When the removal of one surface atom as SiF4(g) on α-quartz SiO2(10-10) with 7.6 vicinal silanols per nm², after replacing 7.6 OH per nm² by F (1.31 nm² cell) is calculated with HSE06//r2SCAN+rVV10 (remark: not checked against measurements; an upper bound), the removal energy (at the easiest site found, with any ligands taken from the surface) is 8.61 eV. We ran LAK on r2SCAN geometries on an O atom (bonded to 1 Ga and 2 Zn; 2.90 Å from the defect) at an O vacancy holding two H (charge 0; as two H on metals; the missing O was bonded to 1 Ga and 2 Zn; nearest metals Ga at 1.9 Å, Zn at 1.9 Å, Zn at 2.1 Å, Zn at 3.1 Å and Ga at 3.3 Å) in amorphous In-Ga-Zn-O (In:Ga:Zn = 1:1:2) (remark: such values missed their lab check; a learned potential made the glass) and found that its quadrupole coupling C_Q of ¹⁷O is 3.88 MHz. When one triplet O2 molecule in amorphous MgSiO3 (at one cell's bottleneck, in a ring of 2 Mg, 4 Si and 6 O atoms, centred 1.97 Å from the nearest atom of the undisturbed glass, closest contact O to O 2.25 Å, at the transition state) is calculated with r2SCAN+rVV10 (remark: a learned potential made the glass; bonds of the glass change; the search can miss sites where the gas takes an electron or reacts; a lower path may be missing), the Bader charge of the molecule is -0.24 e, the share of the free molecule's spin that stays on it is 0.90, the bond length in the molecule is 1.237 Å, the largest displacement of an atom of the glass is 0.51 Å and the strain energy of the glass is 1.10 eV. When a Ga atom (bonded to 4 O; 3.64 Å from the defect) at interstitial H (charge -1; as H on metal; nearest metals Zn at 1.6 Å, Ga at 1.9 Å, Ga at 2.7 Å, Zn at 2.7 Å and Zn at 3.6 Å) in amorphous In-Ga-Zn-O (In:Ga:Zn = 1:3:2) is calculated with HSE06 on r2SCAN geometries (remark: such values missed their lab check; a learned potential made the glass; usually not the lowest form at this charge), the quadrupole coupling C_Q of ⁷¹Ga is 9.1 MHz. When an In atom (neighbours O at 2.08, 2.09, 2.10, 2.14 and 2.20 Å; nearest metal In at 3.16 Å; 4.67 Å from the defect) at an O vacancy (charge +1; the missing O was bonded to 2 In and 1 Ga; nearest metals Ga at 1.7 Å, In at 2.3 Å, In at 2.4 Å, In at 3.1 Å and Ga at 3.5 Å) in amorphous In-Ga oxide (In:Ga = 3:1) is calculated with LAK on r2SCAN geometries (remark: a learned potential made the glass; this form is never the stable one in HSE06), the net s spin on the atom (in its PAW sphere) is 0.002 electrons, the net p spin on the atom (in its PAW sphere) is 0.001 electrons and the net d spin on the atom (in its PAW sphere) is 0.001 electrons. We ran r2SCAN+rVV10 on the band of the antisymmetric Ti-N stretch of N bonded to two C and Ti (mixed with the rock of CH3 bonded to N; one mode per cell) at the reacting site after the step Ti(NMe2)4 → Ti(NMe2)3* + NMe2* on Ru(0001) + 1/4 ML O (hcp hollows, 2×2) (1.0 nm² cell) (remark: the product may have lower forms) and found that its mean length of the stretching bonds is 1.932 Å, its Cartesian force constant between the bond's two atoms (along the bond) is 13.2 eV/Å² and its share of the named motion in the band is 49 %. When a C atom (in C8H10O2Ru; bonded to 3 C and Ru; one of 2 alike) of the adsorbed product of the step Ru(dmbd)(CO)3 → Ru(dmbd)(CO)2* + CO* (dmbd = 2,3-dimethylbutadiene) on Pt(111) slab with a p(2×2) array of O adatoms in threefold fcc positions (¼ monolayer) (coverage 0.94 per nm²) is calculated with PBEsol ΔSCF on r2SCAN+rVV10 geometries (remark: not checked against measurements; the program warned about the relaxation's electronic state; the product may have lower forms), the core-level C 1s binding-energy shift (relative to C bonded to 3 C and Ru in gaseous Ru(dmbd)(CO)3, after adding the adsorbate-free surface's work function) is -0.48 eV. We ran LDA on r2SCAN+rVV10 geometries on a short-circuited capacitor of tetragonal P4mm PbZr₀.₅Ti₀.₅O₃(001) with Co-terminated CoAl(001) electrodes (17 cation planes thick, ending in (Zr,Ti)O2, ordered alloy, CsCl-type CoAl strained to fit the film, abrupt single-domain model) (remark: the same calculation in r2SCAN+rVV10 missed its lab check; sensitive to spin; a band edge is near the Fermi level in r2SCAN+rVV10, so carriers may spill into the film; includes any change in the interface's bonding) and found that its change in the electron barrier on polarization switching (pointing away from the electrode minus toward it) is 1.13 eV. When a Pd-on-Zn substitution in B4 ZnO (charge +2, spin 1, about C3v symmetry, nucleus: Pd with 5 O at 1.99 to 2.01 Å, part of the defect and with the most spin) is calculated with PBEsol on HSE06 geometries, the net spin on the atom (in its Voronoi cell) is 0.811 electrons. We ran transition-state theory on r2SCAN+rVV10 on one He atom in Si₄₄O₆₆ model of amorphous SiOₓ with x = 1.5 (at one cell's bottleneck, in a ring of 7 Si and 5 O atoms, centred 2.28 Å from the nearest atom of the undisturbed glass, closest contact He to O 2.38 Å) (remark: not checked against measurements; the glass is a bond-switching model; uncertain by an order of magnitude or more; a real film may be far more permeable) and found that its log10 of the permeability in mol/(m s Pa) (that cell's, dilute gas, 25 °C) is -16.4, its log10 of the permeability in mol/(m s Pa) (that cell's, dilute gas, 200 °C) is -15.2, its log10 of the permeability in mol/(m s Pa) (that cell's, dilute gas, 400 °C) is -14.5 and its log10 of the permeability in mol/(m s Pa) (that cell's, dilute gas, 900 °C) is -13.9. We ran optB86b-vdW on a SnS₂-supported ZrSSe layer (Se-Zr-S bottom to top) in AbC CbA registry (sites lettered from the bottom, anions in capitals, strained to a common lattice) (remark: not checked against measurements; sensitive to the choice of valence shells) and found that its energy relative to AbC AcB stacking is 70.19 meV per unit cell and its interlayer spacing between the facing atomic planes is 3.618 Å. We ran HSE06 ΔSCF on r2SCAN geometries on a Ga atom (neighbours O at 1.83, 1.84 and 1.86 Å; H at 1.54 Å; nearest metal In at 2.94 Å; 1.54 Å from the defect) at an O vacancy with one H 3.4 Å away (charge -1; as H on metal; the missing O was bonded to 2 In, 1 Ga and 1 Zn; the metals nearest to the vacant site are In at 1.9 Å, In at 1.9 Å, In at 2.5 Å, Zn at 2.5 Å and Ga at 3.3 Å) in amorphous In-Ga-Zn-O (In:Ga:Zn = 3:1:1) (remark: not checked against measurements; a learned potential made the glass; metals trap two of the electrons, and in HSE06 such forms are almost never as stable as charge +1; without the cell's charged background, about 0.2 eV higher per unit of positive charge) and found that its core-level Ga 2p binding-energy shift (relative to its element's mean in the defect-free film) is -0.68 eV. We ran HSE06-D3(BJ)//r2SCAN+rVV10 on the etch step *AlF + HF(g) → *AlF-F + H (on 1 N) (HF splitting its H-F bond) on F-covered AlN(0001), 3 F per 4 top-layer Al (at a site with one Al that starts bonded to F at 1.67, N at 1.91, N at 1.93 and N at 1.93 Å, 1.00 nm² cell) (remark: one edge is a state of the slab's back; the polar slab has an unscreened field; the saddle covers only a later part of the step) and found that its computed gap of the thin slab with its surface states (at the transition state) is 3.90 eV. When a defect pair of an O-on-C substitution and a N-on-C substitution in 4H-SiC [P6₃mc] (4H polytype, charge -1, on the C site with 4 Si at 1.89 Å and the C site with 4 Si at 1.88 to 1.90 Å) is calculated with r2SCAN meta-GGA (remark: such values missed their lab check), the initial-state C 1s binding-energy shift from the perfect crystal (one atom 2.6 Å from the defect's centre) is -0.67 eV, the initial-state C 1s binding-energy shift from the perfect crystal (one atom 2.8 Å from the defect's centre) is -0.62 eV, the initial-state C 1s binding-energy shift from the perfect crystal (one atom 3.3 Å from the defect's centre) is -0.38 eV, the initial-state C 1s binding-energy shift from the perfect crystal (one atom 4.0 Å from the defect's centre) is -0.44 eV, the initial-state C 1s binding-energy shift from the perfect crystal (one atom 4.1 Å from the defect's centre) is -0.59 eV and the initial-state C 1s binding-energy shift from the perfect crystal (one atom 4.2 Å from the defect's centre) is -0.38 eV. When a free-standing ZrO₂ slab (parent phase: polar orthorhombic Pca21, orientation: (100), cation layers: 6) (polar axis c, with 4 H2O taken up on each face per 26 Å² cell) is calculated with r2SCAN on r2SCAN+rVV10 geometries (remark: the same calculation in r2SCAN+rVV10 missed its lab check; the bare film is only metastable), the energy change from the bare film (per H2O taken up, negative if favorable) is -0.986 eV. We ran PBE0-D3(BJ)/SMD//B3LYP-D4 with 12 explicit outer waters on the deprotonation of [Mg(SO₄)(H₂O)₅] to [Mg(SO₄)(OH)(H₂O)₄]⁻ and H⁺ in aqueous solution (ligand, in any protonation state: sulfate) (remark: the same calculation in ωB97M-V/SMD missed its lab check; the method's mean absolute error on like measurements is 2.2 log units) and found that its pKa at 25 °C is 9.5. When F on S's site in Zn4SeS3 [P-43m] (an ordered alloy) is calculated with G0W0@r2SCAN + r2SCAN relaxation energies (remark: the host's gap may be too narrow; not converged with the cell's size; not checked against measurements), the transition level above valence band (+1/-1) is 2.56 eV. We ran TASK on r2SCAN geometries on Ce-substituted anatase TiO₂ (I41/amd) ([Ce] = 9.1×10²⁰ cm⁻³, 3.12% of Ti sites) (periodic array of neutral dopants, at the undoped r2SCAN lattice, no spin-orbit coupling) (remark: not checked against measurements) and found that its mean energy of the Ce f level in the conduction band (above the valence band edge) is 3.45 eV, its bottom of the Ce f level in the conduction band (above the valence band edge) is 3.16 eV, its top of the Ce f level in the conduction band (above the valence band edge) is 3.68 eV, its filling of the Ce f level in the conduction band is 0.0 % and its share on Ce of the Ce f level in the conduction band is 77 %. When Sr on Ga's site in β-Ga2O3 [C2/m] (charge 0, spin 1/2, on the Ga site with 6 O at a mean 2.00 Å, about C1 symmetry, nucleus: Ga with 6 O at 1.93 to 2.08 Å, 3.25 Å from the atom with the most spin) is calculated with r2SCAN on HSE06 geometries (remark: a lower, rearranged state exists), the quadrupole coupling eQVzz/h of ⁶⁹Ga is 9.10 MHz and the net spin on the atom (in its Voronoi cell) is -0.003 electrons. We ran r2SCAN meta-GGA on a Ru-on-Cu substitution in CuAl₂ [I4/mcm] (θ phase structure, 96-site supercell) and found that its magnetic moment of Ru is 0.00 μB. We ran HSE06 hybrid DFT on a Ge atom (bonded to 3 Si at 2.42 to 2.49 Å; 2.0 Å from the defect's centre; 0.8 Å into the Si0.5Ge0.5 from the interface) at a Si vacancy (charge -1; spin moment 1 μB; 2.1 Å into the Si0.5Ge0.5 from the interface) in a stack of commensurately grown Si₀.₅Ge₀.₅ on the (001) surface of silicon (remark: one small model of the interface) and found that its intrinsic-atomic-orbital (IAO) charge of Ge (ground state) is -0.23 e. We ran rev-vdW-DF2 on the band of the rock of CH2 bonded to two C (the lower in wavenumber of 2 such; one mode per cell) at the reacting site after the step Ru(chd)(CO)3 → Ru(chd)(CO)2* + CO (chd = 1,3-cyclohexadiene) on hydroxylated alpha-Al₂O₃ (0001) carrying 15.3 × 10¹⁴ bridging OH/cm² (1.4 nm² cell) (remark: not checked against measurements; the product may have lower forms) and found that its infrared intensity (per cell, field normal to the surface) is 2.7 km/mol. We ran r2SCAN meta-GGA on an intact Hf–O bond close to the HfO₂/Si(001) interface (1.7 Å into the amorphous HfO2 from interface 1, the upper (001) face of Si against HfO2, total charge 0, reaction: among the atoms of Hf-O + H2O, a step that breaks Si-O, Hf-O and O-H and forms Si-O, Si-O and O-H) (remark: one path at one site in one model; not checked against measurements) and found that its energy of the initial state relative to the neutral site alone and H2O in the gas is 0.20 eV and its energy of the final state relative to the neutral site alone and H2O in the gas is 1.64 eV. We ran PBEsol ΔSCF on r2SCAN+rVV10 geometries on a surface Ta atom (bonded to 5 N, and to N of the adsorbate; level with the adsorbate-free surface's top heavy atom) beside adsorbed atomic N on distorted cubic TaN(100) without adsorbates (coverage 0.65 per nm²) (remark: its lab check passed, but had no case like this; the thin slab distorts; the surface is metastable, as it has a lower form; the slab is probably too thin, so it may be 0.4 eV off; a bond of the surface opens) and found that its core-level Ta 4f7/2 binding-energy shift (relative to the substrate's own line) is -1.07 eV.